First-principles data

scalar-relativistic CCSD(T) gives a two-atom system of uncharged Hf and Hg in free space (lowest-energy spin-unrestricted solution found) (remark: unlike r2SCAN's) a net number of unpaired electrons at 1.8 Å of 2 and a net number of unpaired electrons at 2 Å of 2.

scalar-relativistic CCSD(T) gives a two-atom system of uncharged Hf and Tl in free space (lowest-energy spin-unrestricted solution found) (remark: less sure, as one determinant describes the pair poorly; unlike r2SCAN's) a net number of unpaired electrons at 1.6 Å of 1.